First-principles data

La2O5Sc2 (011) [Imma, orthorhombic] (half a plane of Sc termination above O) was studied in r2SCAN meta-GGA, where its outer atoms move out from slab middle (Sc) equals -0.26 Å. Within HSE06 hybrid DFT, a pair made of Sr incorporated on the Hf sublattice and La incorporated on the Hf sublattice in monoclinic hafnium oxide (remark: the host may rearrange around La_Hf–Sr_Hf(0); the host may rearrange around Sr_Hf(0)) is found to have a binding energy (positive if they attract) (La_Hf(0) + Sr_Hf(0) → La_Hf–Sr_Hf(0)) of 0.72 eV. Within r2SCAN with HSE06 band edges, interstitial O in MgZnO2 [R-3m] (remark: further charges may be stable) is found to have a unpaired electrons (charge +1) of 1, a unpaired electrons (charge 0) of 0.00 and a unpaired electrons (charge -2) of 0.00. Within r2SCAN with HSE06 band edges, O incorporated on the F sublattice in lithium hexafluoroantimonate [R-3, rhombohedral] (in the growth that favours it most) is found to have a formation energy with Fermi level in mid gap of 1.99 eV. Interstitial In in BiIn3Te6 [P21/m, monoclinic] was studied in HSE06 hybrid DFT, where its transition level above valence band (+1/0) equals 0.24 eV and its transition level below conduction band (+1/0) equals 0.00 eV. Si incorporated on the Ga sublattice in gallium niobate [C2/m, monoclinic] was studied in r2SCAN with HSE06 band edges (remark: further charges may be stable), where its transition level above valence band (+1/0) equals 4.46 eV and its transition level below conduction band (+1/0) equals 0.66 eV. Within r2SCAN meta-GGA, NiPW (11-21) [P-62m, hexagonal] (2 P termination above 2 W) is found to have a work function of 4.5 eV. Within r2SCAN meta-GGA, Gd2O5Zr [Cmcm, orthorhombic] is found to have a volume of 16 Å³ per atom. Within r2SCAN+rVV10, ordered InBr0.25Cl0.75 [Pmn21, orthorhombic] is found to have a layer thickness between outermost nuclei of 3.74 Å, a layer spacing in the crystal of 6.64 Å and a shortest contact between layers of 3.72 Å. Within PBE0, a pair made of Hf incorporated on the Si sublattice and C incorporated on the N sublattice in beta-silicon nitride (remark: some electrons of C_N–Hf_Si(-2) may be the host's own) is found to have a binding energy (positive if they attract) (C_N(-1) + Hf_Si(-1) → C_N–Hf_Si(-2)) of -0.93 eV. IrMg4PdSi2 (10-11) [P-6m2, hexagonal] (MgSi termination above Pd and, on the other side, Mg termination above Mg, MgSi and Ir) was studied in r2SCAN meta-GGA, where its mean surface energy equals 1.31 J/m² and its mean tensile surface stress averaged over directions equals 1.5 N/m. Within HSE06 hybrid DFT, Al incorporated on the Sn sublattice in As4SiSnZn2 [I-4, tetragonal] is found to have a transition level above valence band (0/-1) of 0.02 eV and a transition level below conduction band (0/-1) of 1.34 eV.